Calculated properties

* amorphous Si<sub>0.71</sub>B<sub>0.13</sub>Al<sub>0.08</sub>Sr<sub>0.08</sub>O<sub>0.526</sub>N<sub>0.859</sub>: DFT (r2SCAN) (remark: a learned potential made the glass) static relative permittivity ε<sub>r</sub> 8.259
* amorphous (SiO<sub>2</sub>)<sub>0.71</sub>(P<sub>2</sub>O<sub>5</sub>)<sub>0.194</sub>(K<sub>2</sub>O)<sub>0.097</sub>: r2SCAN+rVV10 (remark: a learned potential made the glass; the cells have voids) isochoric specific heat capacity from harmonic phonons at 500 K 0.939 kJ/(kg K), isochoric specific heat capacity from harmonic phonons at 600 K 0.998 kJ/(kg K)
* amorphous (Ta<sub>2</sub>O<sub>5</sub>)<sub>0.724</sub>(WO<sub>3</sub>)<sub>0.276</sub>: r2SCAN+rVV10 (remark: a learned potential made the glass; this method failed its lab check; its conductivities tend to be low) Allen–Feldman κ at 100 K 0.332 W/m-K, Allen–Feldman κ at 150 K 0.437 W/m-K, Allen–Feldman κ at 200 K 0.510 W/m-K, Allen–Feldman κ at 250 K 0.563 W/m-K, Allen–Feldman κ at 400 K 0.654 W/m-K, Allen–Feldman κ at 500 K 0.685 W/m-K
* amorphous Si<sub>40</sub>Se<sub>60</sub> (at.%): r2SCAN with HSE06's shift (remark: a learned potential made the glass) refractive index at 1550 nm 2.242
* amorphous Y<sub>40</sub>O<sub>60</sub> (at.%), N<sub>O</sub> defect: hybrid DFT (HSE06) (remark: this method missed its lab check; a learned potential made the glass) site-to-site standard deviation of the vertical transition level (0 → +1) relative to the valence band maximum 0.30 eV, site-to-site standard deviation of the vertical transition level (0 → -1) relative to the valence band maximum 0.37 eV, site-to-site standard deviation of the vertical transition level (-1 → 0) relative to the valence band maximum 0.24 eV
* amorphous As<sub>50</sub>Sb<sub>9</sub>P<sub>9</sub>S<sub>32</sub>: r2SCAN+rVV10 (remark: a learned potential made the glass; this method failed its lab check; its conductivities tend to be low) thermal conductivity (Allen-Feldman, 300 K) 0.164 W/m-K, α(300 K) 0.112 mm²/s
* amorphous (HfO<sub>2</sub>)<sub>0.864</sub>(Ta<sub>2</sub>O<sub>5</sub>)<sub>0.136</sub>: r2SCAN with HSE06's shift (remark: a learned potential made the glass) calculated Tauc optical gap 5.006 eV, refractive index at 633 nm 2.113
* amorphous Ga71Al21Zn8 oxide: r2SCAN with HSE06's shift (remark: a learned potential made the glass) refractive index at 633 nm 1.850